Crystal  Symmetry  Theory  Result
C₁₄H₁₄Cl₂N₄Pb  P2/c  r²SCAN+rVV10  monolayer electron affinity 3.99 eV; single-layer thickness (outermost atoms, center to center) 5.90 angstrom; centre-to-centre layer separation in the crystal 6.37 angstrom; shortest distance between atoms in adjacent layers 2.56 angstrom
Cu₂WTe₄  I4̄2m  r²SCAN+rVV10  monolayer electron affinity 3.97 eV; single-layer thickness (outermost atoms, center to center) 3.12 angstrom; strain ε of the layer when freed from the bulk 0.3 %; centre-to-centre layer separation in the crystal 5.93 angstrom; shortest distance between atoms in adjacent layers 4.00 angstrom